First-principles data

Ru2Si [No. 62], substrate-free layer, 0.2 nm thick, parallel to the (010) plane, 1 monolayer, 300 K, transport along [100]; PBEsol on rescaled r²SCAN geometries (remark: not checked against measurements); Sharvin conductance per width GSh/W at a Fermi-level offset of -0.2 eV: 4.61 G₀/nm; Sharvin conductance per width GSh/W at a Fermi-level offset of -0.1 eV: 4.35 G₀/nm; Sharvin conductance per width GSh/W at a Fermi-level offset of +0.1 eV: 3.05 G₀/nm; Sharvin conductance per width GSh/W at a Fermi-level offset of +0.2 eV: 3.41 G₀/nm
ZrN (zirconium nitride) [No. 225], substrate-free layer, 2.98 nm thick, parallel to the (100) plane, 13-layer slab at 300 K, current in the [001] direction; RPBE on rescaled r²SCAN geometries (remark: not checked against measurements); Sharvin conductance per width GSh/W at a Fermi-level offset of -0.2 eV: 34.6 G₀/nm; Sharvin conductance per width GSh/W at a Fermi-level offset of -0.1 eV: 35.6 G₀/nm; Sharvin conductance per width GSh/W at a Fermi-level offset of +0.1 eV: 36.7 G₀/nm; Sharvin conductance per width GSh/W at a Fermi-level offset of +0.2 eV: 38.0 G₀/nm
TaAs (tantalum arsenide) [No. 109], substrate-free layer, 1.17 nm thick, parallel to the (001) plane, asymmetric slab of 8 atomic layers, ordered F adlayer (8.4 atoms/nm²) on the Ta-terminated top surface, 300 K, transport along the lower-conductivity in-plane <100> direction; PBEsol + non-self-consistent spin-orbit coupling on rescaled r²SCAN geometries (remark: not checked against measurements); Sharvin conductance per width GSh/W at a Fermi-level offset of -0.2 eV: 4.77 G₀/nm; Sharvin conductance per width GSh/W at a Fermi-level offset of -0.1 eV: 4.50 G₀/nm; Sharvin conductance per width GSh/W at a Fermi-level offset of +0.1 eV: 3.83 G₀/nm; Sharvin conductance per width GSh/W at a Fermi-level offset of +0.2 eV: 4.67 G₀/nm
HfN (hafnium nitride) [No. 225], substrate-free layer, 2.93 nm thick, parallel to the (100) plane, 13-layer slab at 300 K, current in the [001] direction; RPBE on rescaled r²SCAN geometries (remark: not checked against measurements); conductance per unit width in the ballistic limit: 35.0 G₀/nm; Sharvin conductance per unit area: 0.916 ×10¹⁵ S/m²; ballistic conductance per unit area normalised by its bulk value: 0.879; conductivity relative to bulk at the same constant relaxation time: 0.792
TiSi [Pnma], free-standing 1.95 nm thick (100) film, 24 atomic layers, both faces Ti-terminated and cut 0.86 Å above the next Si layer, 300 K, current along [010]; RPBE on rescaled r²SCAN geometries (remark: not checked against measurements; very sensitive to the Fermi level); Sharvin conductance per width GSh/W at a Fermi-level offset of -0.2 eV: 8.17 G₀/nm; Sharvin conductance per width GSh/W at a Fermi-level offset of -0.1 eV: 6.48 G₀/nm; Sharvin conductance per width GSh/W at a Fermi-level offset of +0.1 eV: 5.94 G₀/nm; Sharvin conductance per width GSh/W at a Fermi-level offset of +0.2 eV: 5.33 G₀/nm
Pd2Al3 [No. 164], substrate-free layer, 1.05 nm thick, parallel to the (11-20) plane, 5-layer slab at 300 K, current in the [0001] direction; PBEsol on rescaled r²SCAN geometries (remark: not checked against measurements); conductance per unit width in the ballistic limit: 6.36 G₀/nm; Sharvin conductance per unit area: 0.468 ×10¹⁵ S/m²; ballistic conductance per unit area normalised by its bulk value: 1.02; conductivity relative to bulk at the same constant relaxation time: 0.794
PtAl2 (platinum dialuminide) [No. 225], substrate-free layer, 0.63 nm thick, parallel to the (110) plane, 3-layer slab at 300 K, current in the [001] direction; RPBE on rescaled r²SCAN geometries (remark: not checked against measurements); Sharvin conductance per width GSh/W at a Fermi-level offset of -0.2 eV: 5.38 G₀/nm; Sharvin conductance per width GSh/W at a Fermi-level offset of -0.1 eV: 6.53 G₀/nm; Sharvin conductance per width GSh/W at a Fermi-level offset of +0.1 eV: 6.40 G₀/nm; Sharvin conductance per width GSh/W at a Fermi-level offset of +0.2 eV: 5.51 G₀/nm
Pt2Al3 [No. 164], substrate-free layer, 0.63 nm thick, parallel to the (01-12) plane, 9-layer slab at 300 K, current in the [01-1-1] direction; RPBE on rescaled r²SCAN geometries (remark: not checked against measurements); conductance per unit width in the ballistic limit: 3.18 G₀/nm; Sharvin conductance per unit area: 0.383 ×10¹⁵ S/m²; ballistic conductance per unit area normalised by its bulk value: 0.882; conductivity relative to bulk at the same constant relaxation time: 0.411
RhSi (rhodium silicide) [No. 62], substrate-free layer, 1.28 nm thick, parallel to the (001) plane, slab of 16 atomic planes cleaved to leave Si 0.93 Å above the underlying Rh plane on each face, conduction along [010] at 300 K; DFT (r2SCAN) (remark: not checked against measurements); conductance per unit width in the ballistic limit: 8.47 G₀/nm; Sharvin conductance per unit area: 0.514 ×10¹⁵ S/m²; ballistic conductance per unit area normalised by its bulk value: 1.36; conductivity relative to bulk at the same constant relaxation time: 1.24
Ni2Si (dinickel silicide) [No. 62], substrate-free layer, 0.49 nm thick, parallel to the (100) plane, 12 atomic planes thick, nickel outermost on each side, initially 0.63 Å from the nickel plane beneath, conduction along [001] at 300 K; RPBE on rescaled r²SCAN geometries (remark: not checked against measurements); Sharvin conductance per width GSh/W at a Fermi-level offset of -0.2 eV: 4.69 G₀/nm
Co (cobalt) [No. 194], substrate-free layer, 1.19 nm thick, parallel to the (0001) plane, thickness: 6 atomic layers, top-side adsorbate: ordered Cl at 9.6 atoms/nm², temperature: 300 K, transport direction: [1-100]; r²SCAN on rescaled PBEsol geometries (remark: not checked against measurements; the adsorbed atoms are so close that they probably repel and overlap); conductance per unit width in the ballistic limit: 15.7 G₀/nm; Sharvin conductance per unit area: 1.01 ×10¹⁵ S/m²; ballistic conductance per unit area normalised by its bulk value: 0.983; conductivity relative to bulk at the same constant relaxation time: 1.01; ratio of majority-spin to total ballistic conductance: 54 %
Ta2N [P-3m1], free-standing 1.24 nm thick (10-10) film, 14 atomic layers, both faces Ta-terminated and cut 0.89 Å above the next Ta layer, 300 K, current along [1-210]; PBEsol on rescaled r²SCAN geometries (remark: not checked against measurements; functionals differ widely on its moments); Sharvin conductance per width GSh/W at a Fermi-level offset of -0.2 eV: 9.69 G₀/nm; Sharvin conductance per width GSh/W at a Fermi-level offset of -0.1 eV: 9.62 G₀/nm; Sharvin conductance per width GSh/W at a Fermi-level offset of +0.1 eV: 9.60 G₀/nm; Sharvin conductance per width GSh/W at a Fermi-level offset of +0.2 eV: 9.54 G₀/nm